DFT results

r²SCAN gives orthorhombic BaSrMgTe3 (space group Cmcm) a heat of formation of -1.7 eV atom⁻¹.